Compound & Symmetry & System & Method & Remark & Result & lab value \\
\hline
Pt3AgCu4 & Pmm2 & -1% uniaxial strain along [010] & DFT-r2SCAN & - & volume 14 Å3/atom & - \\
RuPd$_{2}$NiSi$_{4}$ & No. 6 & +1% uniaxial strain along [010] & DFT-r2SCAN & - & cell parameter a 5.552 Å; cell parameter along the b axis 3.180 Å; lattice parameter c 6.228 Å; density ρ 7.324 g/cc; mean nearest-neighbour distance 2.381 Å; minimum first-shell coordination distance d$_{min}$ of Ru 2.427 Å & - \\
Mn$_{2}$Cu$_{9}$Sb & No. 123 & at 4.5 GPa & DFT-PBEsol & - & net spin moment 0.7 μB per atom & - \\
C$_{12}$H$_{12}$Cl$_{4}$N$_{2}$Ni & No. 2 & - & rVV10 & - & K$_{0}$ 21 GPa & - \\
W$_{2}$V$_{2}$STe$_{7}$ & No. 156 & - & r²SCAN+D3(BJ) & - & average DOS within approximately ±0.4 eV of the Fermi level 0.286 states/eV per atom; spin polarisation in the vicinity of the Fermi level 23.33 %; largest local magnetic moment (spin contribution) 1.267 Bohr magnetons & - \\
Fe6GaTl & P4/mmm & - & DFT-PBEsol & - & K$_{0}$ 180 GPa & - \\
MgCdHg$_{4}$S$_{2}$Se$_{4}$ & No. 1 & - & DFT-PBEsol & - & formation energy -0.4 eV per atom & - \\
MgAg$_{2}$MoSe$_{4}$ & No. 82 & - & DFT-HSE06 & not the ground state & net spin moment 0.2 μB per atom & - \\
CuO (copper(II) oxide) & No. 64 & -0.5% uniaxial strain along [100] & DFT-r2SCAN & - & maximum first-shell bond length around oxygen 1.966 Å; average transverse strain 0.264 % & - \\
MoSiGe & No. 153 & -0.75% biaxial strain in the (11-20) plane & DFT-HSE06 & - & calculated band gap 0.5 eV & - \\
Li$_{2}$N$_{2}$C$_{2}$SO & No. 6 & - & TASK & - & calculated band gap 5.3 eV & - \\
IrPt2PdSi4 & Pm & +2% biaxial strain in the (010) plane & DFT-r2SCAN & - & volume 15 Å3/atom & - \\
LiCaH$_{3}$ & No. 221 & - & SCAN & - & Poisson's ratio (Voigt–Reuss–Hill average) 0.097; speed of sound (longitudinal, polycrystalline) 8.426 km/s; aggregate shear-wave velocity V$_{S}$ 5.630 km/s; elastic Debye temperature θ$_{D}$ 868.7 K & - \\
Li$_{2}$CuBiS$_{4}$ & No. 7 & - & PET-MAD-S 1.6 (machine-learned potential) & - & K$_{0}$ 38 GPa & - \\
InTa$_{3}$Bi$_{5}$ & No. 191 & on the lattice of InTi3Bi5 & DFT-PBEsol & doubtful & average DOS within approximately ±0.2 eV of the Fermi level 0.526 states/eV per atom & - \\
Hg2Cd5S7 & I-4m2 & - & DFT-PBEsol & without LO-TO splitting & ω$_{max}$(Γ) 286 cm^-1 & - \\
Pt$_{2}$PdFe$_{9}$ & No. 123 & - & DFT-PBEsol & - & volume 12 Å3/atom & - \\
Cs$_{2}$La$_{2}$OSe$_{3}$ & No. 156 & - & SevenNet-l3i5 (machine-learned potential) & - & volume 32 Å3/atom & - \\
Pd$_{3}$Cu$_{7}$ & No. 12 & - & MEAM (force field) & - & G$_{H}$ 51.55 GPa; Young's modulus E in the Hill approximation 139.8 GPa; Poisson's ratio (Voigt–Reuss–Hill average) 0.356; speed of sound (longitudinal, polycrystalline) 4.701 km/s; aggregate shear-wave velocity V$_{S}$ 2.223 km/s; elastic Debye temperature θ$_{D}$ 323.8 K & - \\
RbLiCrO$_{4}$ & No. 173 & - & DFT-r2SCAN & - & formation energy -2.2 eV per atom & - \\
FeCo$_{4}$Pt & No. 191 & - & PET-OMat-S (machine-learned potential) & - & formation energy 0.0 eV per atom & - \\
Pd$_{3}$Ag$_{2}$Pb & No. 65 & - & DFT-PBEsol & - & volume 17 Å3/atom & - \\
cubic SrMn$_{7}$O$_{12}$ & - & - & DFT-r2SCAN & - & calculated band gap 0.0 eV & - \\
Hf$_{3}$C$_{2}$Sb & No. 194 & +1.5% biaxial strain in the (0001) plane & DFT-r2SCAN & - & average DOS within approximately ±0.4 eV of the Fermi level 0.346 states/eV per atom; average in-plane normal stress (+ tensile, − compressive) 4.765 GPa & - \\
Ba$_{2}$CoZnO$_{2}$S$_{2}$ & No. 156 & - & optB88-vdW & - & largest local magnetic moment (spin contribution) 2.441 Bohr magnetons & - \\
Sr$_{2}$Ti$_{2}$As$_{2}$OF$_{2}$ & No. 139 & on the lattice of Sr2Ti2Sb2OF2 & DFT-r2SCAN & - & average DOS within approximately ±0.2 eV of the Fermi level 0.404 states/eV per atom & - \\
SiSe$_{2}$ (silicon diselenide) & No. 20 & - & HISS & - & calculated band gap 3.0 eV & SiSe2 (phase not stated): band gap 2.4 eV \\
HfZrRuCo & F-43m & - & DFT-r2SCAN & - & volume 17 Å3/atom & - \\
Ni$_{4}$AgSn & No. 12 & - & DFT-r2SCAN & doubtful: the average over energy may be far from the value at the Fermi level itself, and can even change the other way & average DOS within approximately ±0.2 eV of the Fermi level 0.849 states/eV per atom & - \\
BaHg4Sb2 & C2/m & - & MACE-MPA-0 (machine-learned potential) & without LO-TO splitting & ω$_{max}$(Γ) 117 cm^-1 & - \\
YRuAu & No. 74 & - & DFT-r2SCAN & - & volume 19 Å3/atom & - \\
Ni$_{3}$P$_{2}$ & No. 115 & +3% uniaxial strain along [100], other dimensions held & PBEsol+DMFT & - & long-time d-shell moment in the paramagnet (maximum over sites) 0.077 Bohr magnetons; max. instantaneous d moment 1.025 Bohr magnetons; quasi-particle mass in units of the bare band mass 1.235 & - \\